Calculations on Hf6Ga2Si (P4/mmm) with MACE-MPA-0 (machine-learned potential) yield a Hill-averaged shear modulus GH of 22.37 GPa, a Hill-averaged Young's modulus of 62.64 GPa, a second-order elastic constant C11 of 191.2 GPa, a second-order elastic constant C12 of 37.32 GPa, a second-order elastic constant C13 of 82.91 GPa and a second-order elastic constant C33 of 151.3 GPa.
With PBEsol, we obtain for Tl2Ga2S3Te (Pm) a Hill-averaged shear modulus GH of 19.34 GPa, a Hill-averaged Young's modulus of 48.57 GPa, a Poisson's ratio (Voigt–Reuss–Hill average) of 0.256, an aggregate compressional wave velocity VP of 2.987 km s⁻¹, a vt (polycrystal) of 1.710 km s⁻¹ and a ΘD (elastic) of 195.5 K.
With PET-OMat-S (machine-learned potential), we obtain for Cu2AlBSe4 (Ama2) a Hill-averaged shear modulus GH of 31.40 GPa, a Hill-averaged Young's modulus of 81.97 GPa, a Poisson's ratio (Voigt–Reuss–Hill average) of 0.305, an aggregate compressional wave velocity VP of 4.710 km s⁻¹, a vt (polycrystal) of 2.494 km s⁻¹ and a ΘD (elastic) of 307.0 K.
With PET-MAD-S 1.6 (machine-learned potential), we obtain for RbLiHgTe2 (I-4m2) (in the unit cell of CsLiHgTe2) a Hill-averaged shear modulus GH of 8.06 GPa, a Hill-averaged Young's modulus of 20.53 GPa, a second-order elastic constant C11 of 40.97 GPa, a second-order elastic constant C12 of 0.26 GPa, a second-order elastic constant C13 of 6.65 GPa and a second-order elastic constant C33 of 27.78 GPa.
With r2SCAN, we obtain for HfVF6 (Fm-3m) a Hill-averaged shear modulus GH of 36.16 GPa, a Hill-averaged Young's modulus of 95.30 GPa, a second-order elastic constant C11 of 235.5 GPa, a second-order elastic constant C12 of 12.91 GPa, a second-order elastic constant C44 of 12.95 GPa and a maximum site-projected spin moment of 2.690 μB.
Calculations on SrPbHf2O6 (P4/mmm) with SevenNet-0 (machine-learned potential) yield a Hill-averaged shear modulus GH of 87.37 GPa, a Hill-averaged Young's modulus of 223.2 GPa, a second-order elastic constant C11 of 323.9 GPa, a second-order elastic constant C12 of 89.49 GPa, a second-order elastic constant C13 of 88.98 GPa and a second-order elastic constant C33 of 322.8 GPa.
Calculations on Nb4B2GeSe (P-6m2) with MACE-MPA-0 (machine-learned potential) yield a Hill-averaged shear modulus GH of 78.04 GPa, a Hill-averaged Young's modulus of 199.1 GPa, a second-order elastic constant C11 of 242.6 GPa, a second-order elastic constant C12 of 65.74 GPa, a second-order elastic constant C13 of 123.2 GPa and a second-order elastic constant C33 of 229.9 GPa.
Calculations on ZnAl4As4Te (R3m) with MACE-MPA-0 (machine-learned potential) yield a Hill-averaged shear modulus GH of 29.86 GPa, a Hill-averaged Young's modulus of 78.72 GPa, a second-order elastic constant C11 of 120.9 GPa, a second-order elastic constant C12 of 53.03 GPa, a second-order elastic constant C13 of 43.01 GPa and a second-order elastic constant C33 of 130.0 GPa.
With MACE-MPA-0 (machine-learned potential), we obtain for Pt4Si (P4/nmm) a Hill-averaged shear modulus GH of 60.46 GPa, a Hill-averaged Young's modulus of 166.0 GPa, a second-order elastic constant C11 of 289.9 GPa, a second-order elastic constant C12 of 202.2 GPa, a second-order elastic constant C13 of 174.2 GPa and a second-order elastic constant C33 of 281.9 GPa.
Calculations on Li2SnBr6 (P-31m) with MACE-MPA-0+D3(BJ) (machine-learned potential) yield a Hill-averaged shear modulus GH of 9.27 GPa, a Hill-averaged Young's modulus of 23.45 GPa, a second-order elastic constant C11 of 40.81 GPa, a second-order elastic constant C12 of 9.96 GPa, a second-order elastic constant C13 of 4.50 GPa and a second-order elastic constant C33 of 32.09 GPa.
Calculations on Ti3MoPd2 (P-3m1) with MACE-MPA-0 (machine-learned potential) yield a Hill-averaged shear modulus GH of 31.72 GPa, a Hill-averaged Young's modulus of 89.44 GPa, a second-order elastic constant C11 of 223.6 GPa, a second-order elastic constant C12 of 147.7 GPa, a second-order elastic constant C13 of 123.1 GPa and a second-order elastic constant C33 of 253.7 GPa.
Calculations on FeTi2Te4 (C2/m) with PET-OMat-S (machine-learned potential) yield a Hill-averaged shear modulus GH of 31.74 GPa, a Hill-averaged Young's modulus of 75.24 GPa, a Poisson's ratio (Voigt–Reuss–Hill average) of 0.185, an aggregate compressional wave velocity VP of 3.506 km s⁻¹, a vt (polycrystal) of 2.179 km s⁻¹ and a ΘD (elastic) of 249.7 K.